Calculated properties

orthorhombic zinc monoantimonide (space group Pbca), C_Sb, defect formation energy minimized over growth conditions | r²SCAN with HSE06 band edges | defect formation enthalpy with the Fermi energy at midgap 2.92 eV
GaAl3P4 (space group P-43m), P_Ga | hybrid DFT (HSE06) | ZPL energy for hole capture by the +1 charge state 1.25 eV | reorganization energy for hole capture by the q = +1 defect 0.25 eV | mean phonon energy ħω for hole capture at q = +1 42 meV | lower bound to the Huang-Rhys S factor for hole capture at a centre in charge state +1 6.0 | classical activation barrier to radiationless hole capture at a centre of charge +1 0.97 eV | PL peak position for radiative hole capture by the +1 charge state 0.99 eV
Y2ScN3 (space group P-3m1), Zr_Y | r²SCAN with HSE06 band edges (remark: further charges may be stable; Its formation energy is below zero at every Fermi level, so either the crystal takes up this defect in bulk, or a competing phase that would limit it isn't listed) | (0/1+) defect level above the top of the valence band 0.99 eV | (0/1+) defect level below the bottom of the conduction band 0.00 eV
TiGeTe6(20-1) surface (space group C2/m), outermost layer Te, subsurface Te and Te, from the bulk band edges | hybrid DFT (HSE06) | electron affinity χ 4.36 eV
AgMgGaF6 (space group P-31c), Ag_Mg | r²SCAN with HSE06 band edges (remark: further charges may be stable) | unpaired electron number in the q = 0 state 1 | unpaired electron number in the q = -1 state 0.00 | unpaired electron number in the q = -3 state 0.00
Y2Rh4GaSi3 (space group P-4m2), neutral Vac_Si, Wyckoff 1d, x = 0, y = 0, z = 0.5, silicon-rich growth conditions | DFT (r2SCAN) | E_f (unrelaxed) 2.08 eV | total magnetic moment change ΔM 0.0 Bohr magnetons
NiTi2S4(100) surface (space group C2/m), outermost layer a half layer of Ni, subsurface 2 S | DFT (r2SCAN) | perpendicular relaxation of the outermost nickel atoms away from the slab's central plane -0.64 Å
defect chalcopyrite zinc thiogallate, Mg_Ga, Wyckoff 2b, (x, y, z) = (0, 0, 0.5) | r²SCAN with HSE06 band edges (remark: further charges may be stable) | spectral width of the emission at room temperature (e⁻ capture, initial q = 0) 0.43 eV
Ba2Si3O8 (space group P21/c), (102) surface, ending in Ba over O and O, from the bulk band edges | hybrid DFT (HSE06) | electron affinity χ -1.21 eV
ZnBeTe2 (space group Pmn21), Al on Zn's site, in the growth that favours it most | r²SCAN+rVV10 with HSE06 band edges | formation energy in the +1 charge state with the Fermi level at the valence band maximum -0.64 eV | formation energy in the 0 charge state with the Fermi level at the valence band maximum 1.64 eV | formation energy in the -1 charge state with the Fermi level at the valence band maximum 3.28 eV
TiNb5C5 (space group C2/m), (001) surface, ending in half a plane of Nb over NbC | DFT (r2SCAN) | γ_surf 2.69 J/m2
Ba3Mn0.5V1.5O8 (space group R-3m), substitutionally disordered alloy | r²SCAN+U | mixing energy 0.2 meV atom⁻¹ | symmetric Margules parameter W 0.006 eV per shared site | spin magnetisation per atom 0.00 μ_B/atom | mass density 5.20 g/cm3 | volume in excess of the Vegard's law prediction 0.0 %